Calculated properties

## amorphous Na2Si2O5, reaction Na-O + NH3 → Na-NH2 + H-O of one molecule with one Na-O bond, at one 2.33 Å bond picked as typical, with the attacked Na bonded to 5 O, and the leaving O to 1 Si and 3 Na at angles of 94°, 101° and 113° to the bond, before the molecule comes
r2SCAN+rVV10 results
remark: a learned potential made the glass
net charge on the attacked Na by Bader partitioning: 0.88 e
Bader charge of the leaving oxygen: -1.60 e

## corundum (Al2O3), C_{O}–Ge_{Al} center, in its lowest form at each charge
HSE results
remark: the supercell may bias an open shell's anisotropy; not checked against measurements
P_min (q = 0), lowest principal value of the elastic dipole tensor Pij (P > 0 for expansion): 7.2 eV
intermediate eigenvalue of the elastic dipole tensor in charge state 0 (positive for lattice expansion): 12.3 eV
P1 in the 0 charge state (elastic dipole principal values ordered P1 ≥ P2 ≥ P3, positive for dilatation of the crystal): 14.1 eV

## interstitial H in the SiO2/Ge(001) interface region, 4.2 Å into the Ge from interface 2, bonded to 2 Ge at charge +1, bonded to 1 Ge at charge -1
HSE results
remark: one site in one model; its depth differs with its charge
net spin moment of the cell at charge +1: 0.00 μ_B
closest-neighbor bond length of the H atom, to Ge, charge state +1: 1.696 Å
IAO atomic charge of H for the defect in charge state +1: -0.09 e

## interstitial O near the interface of amorphous HfO2 on amorphous In3GaZn2O8, 0.8 Å into the amorphous HfO2 from interface 2, bonded to 3 Hf + 1 Zn at charge 0, bonded to 3 Hf + 1 Zn at charge -2
r²SCAN results
remark: one site in one model; the same calculation in HSE06 missed its lab check
ε(0/-2) − E_VBM, a-In3GaZn2O8: 0.97 eV

## amorphous InGaZnO4 with a surface OH density of 6.9 nm⁻², N atom (in C3H10NOSn; bonded to 2 C and Sn, and to Ga of the surface) of the adsorbed product of the step O-SnMe(NMe2)2* + H2O → O-SnMe(NMe2)(OH)* + HNMe2 (earlier: SnMe(NMe2)3 binds at O-H and loses NMe2 as HNMe2), coverage 0.86 per nm²
r2SCAN ΔSCF on r2SCAN+rVV10 geometries results
remark: its lab check passed, but had no case like this; one small patch, and a learned potential made the glass; the surface is metastable, as it has a lower form; the product may have lower forms
BE(N 1s) relative to E_vac of the surface prior to adsorption (single-line experimental calibration): 403.93 eV

## hydroxylated (-111) face of monoclinic-phase HfO2 bearing 2.3 terminal and 2.3 bridging OH groups per square nanometer, Ta atom (in C8H20N2OTa; bonded to 2 N and O, and to 2 O of the surface) of the adsorbed product of the step O-Ta(NtBu)(NEt2)2* + H2O → O-Ta(NtBu)(NEt2)(OH)* + HNEt2 (earlier: Ta(NtBu)(NEt2)3 binds at O-H and loses NEt2 as HNEt2), coverage 0.76 per nm²
r2SCAN+rVV10 results
remark: the product may have lower forms
minimum Ta–N bond length: 1.92 Å
max. Ta-N bond distance: 2.00 Å
length of the Ta–O bond: 2.05 Å
d_min(Ta_ads–O_surf): 1.85 Å
distance from Ta to the farthest surface O atom bonded to it: 2.06 Å
vertical offset Δz from the highest non-H atom of the pre-adsorption surface: 0.7 Å

## amorphous indium gallium oxide with an atomic In:Ga ratio of 2:1, O atom (bonded to 3 In; 3.86 Å from the defect) at an O vacancy holding one H (charge -1; as H on metal; the missing O was bonded to 4 In; nearest metals In at 2.0 Å, In at 2.2 Å, In at 2.4 Å, In at 2.6 Å and Ga at 3.4 Å)
r²SCAN results
remark: not checked against measurements; a learned potential made the glass; it may ionize in a larger cell; metals trap two of the electrons, and in HSE06 such forms are almost never as stable as charge +1; includes a lasting rearrangement of the glass; without the cell's charged background, about 0.2 eV higher per unit of positive charge; with the core hole its sign may differ
ΔEB(O 1s, initial state) with respect to the pristine-film O average: -0.14 eV
initial-state contribution to the O 1s binding energy shift, referenced to the same atom with no defect present: 0.27 eV

## Ga diffusion along the (10-12)[1-210] symmetric tilt grain boundary in hcp Ru
r²SCAN results
remark: this method missed its lab check
Em of the Ga–vacancy complex on Ru sites, ∥ [1-210]: 2.25 eV
Em of the Ga–vacancy complex on Ru sites, ∥ [10-1-1]: 2.67 eV
gallium interstitial or interstitialcy migration barrier in the [1-210] direction: 0.77 eV

## loss of one H atom from adsorbed CH3OH to the Mo(110) surface, leaving CH3O* and H*, at a CO precoverage of 12.5 per nm², 1.12 nm² cell
rev-vdW-DF2 results
remark: not checked against measurements
ΔE_rxn (species adsorbed separately): -1.00 eV

## beta-Si3N4, Mg_{Si}–H_{i} center, net spin 1 μB at charge 0 and 0 μB at charge -1, in a metastable form at charge -1
HSE results
(0/-1) thermodynamic transition level above the valence band edge: 0.87 eV
(0/-1) thermodynamic transition level below the conduction band edge: 4.90 eV

## amorphous gallium zinc oxide with an atomic Ga:Zn ratio of 2:1, Ga atom (neighbours O at 1.85 and 1.92 Å; H at 1.69 Å; nearest metal Zn at 3.21 Å; 1.69 Å from the defect) with the most spin in its sphere at an O vacancy holding one H (charge 0; as H on metal; the missing O was bonded to 2 Ga and 1 Zn; nearest metals Zn at 1.7 Å, Ga at 2.1 Å, Ga at 2.5 Å, Ga at 3.0 Å and Ga at 3.2 Å)
LAK on r2SCAN geometries results
remark: a learned potential made the glass; it may ionize in a larger cell; this form is never the stable one in HSE06
l = 0 component of the spin population in the atom's PAW augmentation sphere: 0.153 electrons
p-electron spin moment of the atom within its PAW sphere: 0.100 electrons
d spin density integrated over the atom's PAW sphere: 0.001 electrons

## a Ga vacancy near the interface of SiO2 on the polar faces of GaN, 3.3 Å into the GaN from interface 1, the Ga face, (0001), of GaN against SiO2, at a site bonded to 4 N, Fermi level at the VBM of GaN, against α-Ga
HISS results
remark: one site in one model; the defect moves or rebonds away from this site; not converged with the cell's size; a hybrid's energy for a metal is a doubtful reference; not checked against measurements
ΔEf, charge state +4: 4.43 eV

## amorphous In-Zn oxide (In:Zn = 2:1), O atom (bonded to 3 In; to 2 In and 1 Zn without the defect; 3.57 Å from the defect) at an O vacancy holding one H (charge +1; as H on metal; the missing O was bonded to 3 In and 1 Zn; nearest metals In at 2.3 Å, In at 2.4 Å, In at 2.4 Å, Zn at 2.7 Å and In at 2.9 Å)
LAK on r2SCAN geometries results
remark: such values missed their lab check; a learned potential made the glass; the structure isn't a minimum in HSE06; includes a lasting rearrangement of the glass; the sign means little, as η is near 1
NQCC C_Q for ¹⁷O: 3.70 MHz

## RhSi (Pnma, no. 62), W diffusion by exchange with a vacancy, on Rh's site, paired with a vacancy of Rh, axes b < a < c
r²SCAN results
Bader charge of W in the lowest-energy configuration: 0.25 e
magnetic moment of the tungsten atom in the minimum-energy configuration: 0 μ_B
ground-state relaxation volume: 0.0 Å³
closest W-Si contact in the lowest-energy structure: 2.44 Å
closest W-Rh contact in the lowest-energy structure: 2.96 Å

## ordered Hf0.5Zr0.5O2 (P21, no. 4), Pt_{Zr}, an ordered alloy
DD-RSH-CAM results
remark: a charge may not be stable
PL FWHM (300 K, hole capture, initial charge -1): 0.80 eV

## amorphous gallium zinc oxide with an atomic Ga:Zn ratio of 5:1, Ga atom (bonded to 4 O; 2.84 Å from the defect) at an O vacancy holding two H (charge +2; as one H on metal and a hydroxyl; the missing O was bonded to 3 Ga; nearest metals Ga at 1.6 Å, Ga at 2.6 Å, Ga at 3.0 Å, Ga at 3.3 Å and Ga at 3.3 Å)
r²SCAN results
remark: not checked against measurements; a learned potential made the glass; without the cell's charged background, about 0.2 eV higher per unit of positive charge; with the core hole its sign may differ
ΔEB(Ga 1s, initial state) with respect to the pristine-film Ga average: 0.18 eV
initial-state contribution to the Ga 1s binding energy shift, referenced to the same atom with no defect present: 0.16 eV

## C (Fd-3m), Se on C's site next to a vacancy of C, in the lowest form on its migration path
DD-r2SCAN results
remark: depends on the cell's size; a rival form or path lies close; the same calculation in r2SCAN missed its lab check
defect relaxation volume for q = 0: 4.8 Å³

## AlTi2C (P63/mmc, no. 194), one F atom captured by the Ti monovacancy
RPBE on rescaled r2SCAN geometries results
remark: not checked against measurements; the lone vacancy reconstructs, with one Al atom moved from its own site to a site of Ti
log10 of the vacancy concentration per host atom required to trap 50% of the F at 100 °C: -24.0
log10 of the vacancy concentration per host atom required to trap 50% of the F at 400 °C: -13.3
log10 of the vacancy concentration per host atom required to trap 50% of the F at 800 °C: -8.4

## Zr segregant at the coincidence interface between Ir(111) and β-Si3N4(0001), one solute atom per 1.60 nm², matched at 25:3 surface cells, rotated by 30°, Si3N4 strained by 3.2% and 3.2%
RPBE results
remark: the same calculation in r2SCAN missed its lab check; an idealized interface, with no sites tried inside the Si3N4; the fracture surfaces are metastable; includes a transfer of charge that parted faces wouldn't have
solute-induced change in the work of separation per solute atom in the Rice-Wang model, solute on the Si3N4 side after fracture (negative = embrittling): 2.17 eV

## bare Ag(111), ordered monolayer of C6H6O (R-OH → RO* + ½ H2, R = phenyl), 4.63 molecules per nm², 2 per cell
optB88-vdW on rev-vdW-DF2 geometries results
remark: this kind of calculation missed its lab check; such changes were mostly too negative; noisy by about 0.05 eV
ΔΦ: -0.12 eV

## Ge (Fd-3m, no. 227), ordered Si-for-Ge substitution (1 per 16 Ge sites), neutral Ge15Si cell of symmetry F-43m, in shear on (111) along [11-2], other stresses relaxed
r²SCAN results
deformation energy (21% strain in shear): 114.6 meV per atom
deformation energy (24.5% strain in shear): 146.6 meV per atom
deformation energy (28% strain in shear): 179.2 meV per atom
deformation energy (31.5% strain in shear): 211.9 meV per atom
deformation energy (35% strain in shear): 244.3 meV per atom

## gaseous La(allyl)3⁻, doublet, anion of: tris(allyl)lanthanum
ωB97X-D3(BJ) results
ZPVE: 5.517 eV

## Mn substituting for Ru at the Σ9 (221)[1-10] symmetric tilt grain boundary in CsCl-type RuAl, 3.75 solute atoms per nm²
PBEsol + Landauer transport results
remark: the same calculation in r2SCAN missed its lab check on pure metals' clean boundaries; what a magnetic solute adds depends strongly on the functional; may not be converged
increase in resistance-area product over the clean boundary: 0.396 fΩ m²
specific resistance: 1.21 fΩ m²
R̄: 62.6 %
specific Landauer conductance (per unit area): 0.5154 ×10¹⁵ S/m²

## Pd2Si (P-62m, no. 189), Mg_{Si}, the lowest of the inequivalent sites, rich limits set by the pure elements or spontaneous vacancies, ignoring other compounds
r²SCAN results
remark: not checked against measurements
dissolution energy of Mg from bulk Mg (Pd-rich): -1.88 eV
dissolution energy of Mg from bulk Mg (Si-rich): 0.19 eV

## bare Ir(111) surface, band of the Ir-F stretch of F bonded to Ir (one mode per cell) at the reacting site before the step F* + SiF3* → SiF4 (earlier: SiF4 dissociates at its bond to F), 1.0 nm² cell
r2SCAN+rVV10 results
remark: such values missed their lab check in r2SCAN+rVV10
harmonic vibrational frequency: 541 cm-1

## a Si dangling bond (backed by three N) with added H near the interface of Si3N4 on the polar faces of GaN, 5.1 Å into the amorphous Si3N4 from interface 2, the N face, (000-1), of GaN against Si3N4
r²SCAN results
remark: one site in one model; a lower structure may be missing; a form with H as a separate proton is probably lower; not checked against measurements
binding energy Eb referenced to an isolated H atom, positive for a bound state, with the defect charge unchanged at 0: 4.02 eV
binding energy relative to an isolated H atom (positive if bound) with the Fermi level at the valence band maximum of GaN: 3.05 eV

## alpha-quartz SiO2, Hf_{Si}–F_{i} center, net spin 0 μB at charge +1 and 1 μB at charge 0, in a metastable form at charge 0
r²SCAN results
remark: it has rearranged away from the named sites; the same atoms are lower as another defect; one charge would lose its carrier to a band
ΔQ (+1/0): 19.42 amu^½ Å
largest single-atom relaxation between charge states +1 and 0: 1.36 Å

## zinc-blende ZnS (F-43m, no. 216), V_{S}–H_{i} center, charge +1, C2v symmetry, local vibrational mode: the 2nd highest of 3, a bend or wag of H across its bonds to Zn and Zn
HSE06 at r2SCAN's lattice results
harmonic wavenumber for a supercell of 64 lattice sites with single-k-point sampling: 799 cm-1

## intermediate in the aqueous cleavage of the Si-N bond of Si(NH2)2(OH)-N(SiH3)2 (a cluster model of silicon nitride) by water (helped by NH3), 3 further explicit waters, etchant at 1 mol/L, associative path; at this point: adduct
B3LYP-D4/C-PCM results
Si–N distance to the leaving group: 1.773 Å

## GaN, B_{Ga}–In_{Ga} center, charge 0
r²SCAN results
remark: such values missed their lab check
N 1s binding energy shift relative to defect-free bulk in the initial-state approximation (single atom 1.1 Å from the defect centre): 0.09 eV
N 1s binding-energy shift from the defect-free crystal in the initial-state approximation (average of 2 atoms 2.3 Å from the defect center): 0.21 eV
initial-state N 1s BE shift vs. pristine bulk (one atom at 2.7 Å from the defect center, lower-valued of 2 distinct environments there): -0.20 eV
initial-state ΔEB(N 1s) w.r.t. perfect crystal (one atom at r = 2.7 Å from defect center, higher-valued of 2 site types at this r): -0.14 eV
N 1s binding energy shift relative to defect-free bulk in the initial-state approximation (single atom 3.1 Å from the defect centre): 0.18 eV
N 1s binding energy shift relative to defect-free bulk in the initial-state approximation (single atom 3.5 Å from the defect centre): -0.08 eV

## CdTe, Re_{Cd}, net spin 1 μB at charge +2 and 0 μB at charge +1
HISS results
remark: such values missed their lab check
energy released on relaxing charge state +2 from the equilibrium geometry of charge state +1 to its own: 0.20 eV
dimensionless Huang–Rhys coupling constant S for the defect relaxing in charge state +2 from its charge +1 geometry: 16
1D effective phonon energy ħΩ, charge +2, +2/+1 CCD: 12 meV
energy released on relaxing charge state +1 from the equilibrium geometry of charge state +2 to its own: 0.22 eV
dimensionless Huang–Rhys coupling constant S for the defect relaxing in charge state +1 from its charge +2 geometry: 16
1D effective phonon energy ħΩ, charge +1, +2/+1 CCD: 13 meV

## amorphous Si2N2O with 1.7 NH2, 3.4 OH and 3.4 NH per nm², etch step (*NH)2(*O)Si(OH) + HF(g) → (*NH)2(*O)SiF + H2O(g) (HF replacing OH), at the Si that starts bonded to O at 1.62, O at 1.66, N at 1.70 and N at 1.73 Å, whose 1.62 Å bond breaks, 1.18 nm² cell
r2SCAN+rVV10 results
remark: this method missed its lab check on barriers; its edge-sharing tetrahedra may be unusually reactive; one patch of a glass that a learned potential made; one site of one small amorphous model; the surface is metastable, as it has a lower form
barrier height ΔE‡ above the adsorbed pre-reaction complex: 1.47 eV